Simulation summary

According to r2SCAN ΔSCF on r2SCAN+rVV10 geometries, a surface Mo atom (bonded to 10 Mo, and to O and Ru of the adsorbate; level with the adsorbate-free surface's top heavy atom; one of 3 alike) beside reacted RuO4 (split into ORu (on Mo) and 3 × O (on Mo)) on adsorbate-free Mo(110) (adsorbate coverage of 0.89 per nm²) (remark: its lab check passed, but had no case like this; other products may be lower) has a Mo 3d5/2 BE (vs. EF, one-point calibration to experiment) of 227.91 eV, a Mo 3d5/2 chemical shift referenced to the substrate's own Mo 3d5/2 line of 0.02 eV, an initial-state part of BE(Mo 3d5/2) − BE(substrate Mo 3d5/2) of 0.01 eV and a final-state (screening) contribution to the Mo 3d5/2 binding energy shift from the substrate line of 0.01 eV.
At the rev-vdW-DF2//r2SCAN+rVV10 level, the reaction H2(g) + Cl* → H* + HCl(g) (exchange with a surface group; the two bonds swap partners) at a surface Si atom on Cl-covered Si(001)-2×1, strained by −1.5% in its plane (2.29 nm² cell) (remark: not checked against measurements) shows an energy of adsorption before reaction, with negative values for bound states of -0.04 eV, a reaction energy from separated reactants to separated products of 0.75 eV, an energy of reaction from isolated reactants to adsorbed products, before any product desorbs of 0.61 eV and an E_des (product) of 0.14 eV.
According to transition-state theory on rev-vdW-DF2//r2SCAN+rVV10, MoO2Cl2 adsorbed on a full inhibitor layer of 1,2,4-triazole (bound by triazole + OH* → C2H2N3* + H2O; 3.4 per nm²), less one molecule per cell, on amorphous SiO2 with 4.1 OH per nm² (1.45 nm² cell, gas at 10 Pa) (remark: not checked against measurements; one patch of a glass that a learned potential made; the slab has a lower form; with estimated vibrations) has a base-10 logarithm of the equilibrium fractional coverage of the intact adsorbate at 400 °C, without reactions of -6.6.
According to RPBE on rescaled r2SCAN geometries, a freestanding [111]-oriented nanowire, 0.6 nm in diameter, of cubic Mo3Al (Pm-3n, No. 223) (Al4Mo12 per period, 16 atoms in total) (remark: functionals differ widely on its moments; its moments gain little, and may vanish with more k-points) has a maximum atomic magnetic moment of 0.12 μ_B, a minimum local magnetic moment (negative if antiparallel to the largest) of 0.00 μ_B and a Σμ_i over all atoms in the 16-atom cell of 0.47 μ_B.
According to r2SCAN+rVV10, polar orthorhombic (Pca21) HfO2 with Co on 9.38% of the cation sites and compensating vacancies on 4.69% of the O sites (stress-free, one quasi-random Hf29Co3O61 cell) has a ρ of 10.000 g/cc and an effective polar-mode frequency of 295 cm-1.
At the r²SCAN level, an O atom (bonded to 1 In and 2 Ga; 3.22 Å from the defect) at an O vacancy (charge +2; the missing O was bonded to 1 In and 2 Ga; nearest metals In at 1.8 Å, Ga at 1.9 Å, Ga at 2.2 Å, Ga at 3.5 Å and Zn at 3.7 Å) in amorphous In-Ga-Zn-O (In:Ga:Zn = 1:2:1) (remark: such values missed their lab check; a learned potential made the glass; includes a lasting rearrangement of the glass) shows a ¹⁷O quadrupole coupling constant (C_Q) of 4.53 MHz and a quadrupolar asymmetry parameter ηQ of 0.28.
According to PBE0-D3(BJ)/SMD//B3LYP-D4, the oxidation of the Si–Ge bond in Si(OSiH3)3-GeH3 (a cluster model of native-oxide-covered SiGe) by aqueous peracetic acid (with 3 extra water molecules treated explicitly, 1 mol L⁻¹ etchant, oxidation via a multistep mechanism) (remark: this method missed its lab check; ωB97M-V's barriers for Ge and SiGe are far above those from measured etch rates) has a Gibbs energy of activation at 25 °C taken as the largest increase from the reactants or any preceding minimum of 76.8 kJ/mol and a log₁₀(k_TST/s⁻¹) per bond (25 °C, [etchant] = 1 M) of -0.7.
According to DLPNO-CCSD(T)/CBS//B3LYP-D4 plus ωB97M-V/SMD solvation, cleavage of the Si–C bond in SiF3-CH3, a molecular model of low-k organosilicate glass, by aqueous HF (2 additional explicit water molecules, 1 M etchant, associative mechanism) (remark: this method missed its lab check) has a Gibbs energy of activation at 25 °C taken as the largest increase from the reactants or any preceding minimum of 153.4 kJ/mol and a log₁₀(k_TST/s⁻¹) per bond (25 °C, [etchant] = 1 M) of -14.1.
At the PBEsol on HSE06 geometries level, a nearest-neighbor O(C)–O(C) pair in 4H-carborundum (P6_3mc, No. 186) (4H polytype, charge -1, spin 1/2, on the hexagonal site of C and the hexagonal site of C, about C1 symmetry, nucleus: Si with 1 O at 1.67 Å, 2 C at 1.87 to 1.88 Å and 1 Si at 2.35 Å, 2.92 Å from the atom with the most spin) (remark: the isotropic part lacks core polarization) shows a ²⁹Si Fermi contact term of -26.4 MHz and an anisotropic ²⁹Si hyperfine constant b (A∥ = a + 2b) of -4.68 MHz.
According to r2SCAN-D4/SMD//B3LYP-D4, the breaking of the Si-O bond of Si(OH)F2-OH by acid hydrolysis with H3O⁺ as the aqueous etchant (3 additional explicit water molecules, 1 M etchant, associative mechanism) (remark: this method missed its lab check; in ωB97M-V/SMD it lies below a neighboring minimum, so is no barrier from that side; probably too high, as the hydronium must stay beside the bond) has a ΔG‡(TS2, H transfer) measured from the separated reactants at 25 °C of 45.9 kJ/mol and a ΔG(separated reactants → H-transfer TS3) at 25 °C of 46.4 kJ/mol.
At the rev-vdW-DF2 level, the elementary step BHF2* + * → BHF* + F* on Ru(0001) (remark: a reactant or product has no intact minimum) shows a F-B bond length in the transition state (breaking bond) of 2.18 angstrom, a magnitude of the imaginary vibrational wavenumber at the saddle point, slab kept rigid of 237 cm-1, a net adsorbate charge at the transition state from Bader analysis of -0.59 e and a change in forward activation energy on including zero-point energy of -0.04 eV.
According to HSE, hydrogen interstitial defect in a-In-Zn-O, In/Zn = 1/1 (remark: a learned potential made the glass; not checked against measurements; only 6 of 28 sites gave a value; in r2SCAN it would probably ionise first at some sites; a larger cell would probably lower r2SCAN's barrier at most sites) has a SD over sites of the lowest one-hop barrier from H on a metal to a hydroxyl, charge state -1 of 0.20 eV.
According to r2SCAN+rVV10, the tetragonal polymorph of ZrO2 (P42/nmc) with cerium replacing 3.12% of the host cations (σ = 0, single SQS configuration, Zr31CeO64) (remark: not checked against measurements) has a computed band gap (counting any defect levels) of 2.80 eV.
At the rev-vdW-DF2 level, an adlayer of SiCl on Ru/Si-terminated CsCl-type RuSi(110) (0.97 nm² cell) (remark: not checked against measurements; at best metastable in rev-vdW-DF2) shows an adlayer energy of formation normalized per adsorbate, 8.2 adsorbates per nm², reference gases SiH4, HCl and H2 of -1.36 eV.
At the GGA-PBEsol level, Lu-doped wurtzite AlN with Lu on 4.17% of cation sites (zero stress, single Al46Lu2N48 SQS, homogeneous polarization switching via the nonpolar h-BN-like phase) (remark: the same calculation in r2SCAN+rVV10 missed its lab check; real films switch at far lower fields) shows an intrinsic switching field from the maximum slope of the energy path, forward of 26.0 MV/cm and a backward-switching intrinsic Ec, from the steepest gradient of the energy–polarization path of 26.0 MV/cm.
At the optB88-vdW//r2SCAN+rVV10 level, bis(ethylcyclopentadienyl)ruthenium adsorbed on a full inhibitor layer of butylamine (bound by BuNH2 → C4H10N* + ½ H2; 6.1 per nm²) on bare Cu(111) (1.48 nm² cell) (remark: not checked against measurements) shows an adsorption energy for molecular (undissociated) adsorption, negative if favorable of -0.55 eV.
At the r2SCAN + Boltzmann transport with a constant mean free path level, orthorhombic ZrCuSn (Pnma, No. 62) (r2SCAN-relaxed structure, b < a < c) (remark: this method missed its lab check; so anisotropic that a polycrystal's value can lie far from the mean) shows a Hall carrier concentration nH at 295 K (from the magnitude of the mean RH) of 1.12 ×10²² cm⁻³ and a 295 K Hall mobility per nm of MFP of 2.58 cm²/Vs.
According to HSE, the Ti adatom defect in free-standing monolayer MoS2 (2H phase) (remark: such sites, shapes and spins missed their lab check) has a z(Ti) − z(outer atomic plane), charge state q = +1 of 1.51 angstrom, a Bader charge on Ti (q = +1) of 1.26 e, a total magnetic moment (spin only) in charge state 0 of 0.0 μ_B, a minimum Ti–S distance for defect charge 0 of 2.11 angstrom and a Bader charge on Ti (q = 0) of 1.48 e.
According to r2SCAN+rVV10, cation-deficient wurtzite GaN with 4.17% of cation sites vacant to compensate Ge on 12.5% of cation sites (zero external stress, random alloy modelled by one Ga40Ge6N48 SQS, no domain walls) (remark: this method missed its lab check) has a piezoelectric tensor component d33 of 2.9 pm/V, a piezoelectric tensor component d31 of -1.4 pm/V, a piezoelectric tensor component d15 of -3.4 pm/V and a d33,f piezo coefficient of a clamped thin film (c-axis direction) of 2.18 pm/V.
According to r2SCAN+rVV10, the reaction NH2* + H* → NH3(g) (recombinative desorption) at an adatom and the nearest rest atom (N-H and Ga-NH2) on 2×2-reconstructed GaN(0001) with N adatoms and H termination outside the reaction site (A = 1.05 nm² per surface cell) (remark: this method missed its lab check on barriers) has an energy barrier of 1.86 eV, an Ea,rev (from adsorbed products) of 0.23 eV and an overall barrier height, largest energy difference between any state and a later, higher one, counting desorption of 3.22 eV.
According to ωB97M-V//ωB97X-D3(BJ), the gas-phase dissociative electron attachment e⁻ + Mo(NMe2)4 → Mo(NMe2)3 + NMe2⁻ (remark: not checked against measurements) has a 0 K thermochemical limit for the reaction of 2.50 eV.
According to PBE0-D3(BJ)//ωB97X-D3(BJ), the gas-phase dissociation GeMe2(OMe)2 → GeMe(OMe)2 + CH3 (remark: not checked against measurements) has a D_0 of 3.34 eV.
According to HSE06 on r2SCAN geometries, an O atom (bonded to 3 Ga; 2.92 Å from the defect) at interstitial H (charge +1; as a hydroxyl; nearest metals Ga at 2.3 Å, Ga at 2.3 Å, Ga at 2.8 Å, Ga at 2.8 Å and Ga at 3.2 Å) in amorphous Ga2O3 (remark: such values missed their lab check; a learned potential made the glass) has a ¹⁷O quadrupole coupling constant (C_Q) of 4.00 MHz.
At the r2SCAN+rVV10 level, interstitial Fe inside the layer in free-standing monolayer 1T-SnS2 (remark: a further charge may be stable) shows a lowest-energy charge state for a mid-gap Fermi level of 1 e.
According to PBEsol on r2SCAN+rVV10 geometries, a polar o-phase (Pca21) HfO2 (100) film with 6 layers of metal ions and vacuum on both sides (polar axis c, 1×2 cell, bare, doped with 1 Al for Hf and 1 interstitial H per 51 Å² cell, dopants in the second cation layer) (remark: not checked against measurements; includes a lasting rearrangement of the host) has an Al dopant formation energy with α-Al2O3 and H2O as sources and monoclinic HfO2 as sink of -0.435 eV per Al and a doping-induced shift of the dopant-side vacuum level relative to the far-side vacuum level of 0.19 eV.
At the RPBE level, a single Ru adatom on the W_0.75Ge_0.25 top layer of W(110) (remark: the same calculation in r2SCAN+rVV10 missed its lab check on metal adatoms; the added element's arrangement is assumed) shows an adatom adsorption energy, E_ads = E(slab+atom) − E(slab) − E(atom) of -5.372 eV.
At the LAK on r2SCAN geometries level, an In atom (neighbours O at 2.15, 2.16, 2.18, 2.23, 2.24 and 2.38 Å; nearest metal Ga at 3.04 Å; 5.19 Å from the defect) at an O vacancy (charge +1; the missing O was bonded to 1 In, 1 Ga and 1 Zn; nearest metals In at 1.9 Å, Zn at 2.2 Å, Ga at 2.8 Å, Zn at 3.1 Å and Zn at 3.3 Å) in amorphous In-Ga-Zn oxide (In:Ga:Zn = 1:1:4) (remark: not checked against measurements; a learned potential made the glass; it may ionize in a larger cell; the isotropic part lacks core polarization; this form is never the stable one in HSE06) shows an isotropic hyperfine interaction with the indium-115 nucleus of 122 MHz, a ¹¹⁵In A-tensor principal value (smallest by absolute value) of 121 MHz, a principal ¹¹⁵In hyperfine coupling constant of intermediate magnitude of 121 MHz and a ¹¹⁵In hyperfine coupling tensor principal component (largest in magnitude) of 124 MHz.
At the scalar-relativistic ωB97M-V level, an isolated pair of neutral He and Hg atoms (lowest electronic state found, head-on collision, by centre-of-mass energy) (remark: not checked against measurements) shows a r_min(E = 1000 eV) of 0.3083 angstrom and a r_min(E = 3000 eV) of 0.1874 angstrom.
At the ωB97X-D3(BJ) level, gaseous InH3 (name: indium trihydride) shows a zero-point energy correction of 0.462 eV.
At the B2GP-PLYP-D3(BJ)//ωB97X-D3(BJ) level, gaseous ZrCl3(OiPr) (name: trichloro(isopropoxo)zirconium) (remark: not checked against measurements) shows a vertical ionisation energy (VIE) of 11.13 eV, an IP_ad of 10.15 eV, a vertical electron affinity (VEA) of 0.06 eV, an electron affinity (adiabatic) of 0.86 eV and a first VDE of the corresponding monoanion of 1.74 eV.
According to harmonic transition-state theory on RPBE//rev-vdW-DF2, the reaction ring-C6* → chain-C6* on Al-terminated Al3Ti(110) (chain-C6: a chain of bare carbon atoms, ring-C6: a ring of bare carbon atoms) (remark: the surface itself rearranges) has a log10 of the forward rate constant in s⁻¹ at 200 °C of 7.1, a log10 of the forward rate constant in s⁻¹ at 300 °C of 8.3, a log10 of the forward rate constant in s⁻¹ at 400 °C of 9.1 and a log10 kr (s⁻¹) for the reverse reaction at 300 °C of -0.1.
According to r2SCAN+rVV10, a free-standing ZrO2 slab (parent phase: tetragonal P42/nmc, orientation: (110), cation layers: 6) (Miller indices referred to a 3.6 × 3.6 × 5.2 Å cell, under -1.5% biaxial strain, clean surfaces) (remark: not checked against measurements; it may have no barrier to the lower form; only metastable) has a cation-plane spacing d(1–2), numbered from the outermost plane, mean of top and bottom of 2.624 angstrom, a cation-plane spacing d(2–3), numbered from the outermost plane, mean of top and bottom of 2.584 angstrom and a cation-plane spacing d(3–4), numbered from the outermost plane, mean of top and bottom of 2.574 angstrom.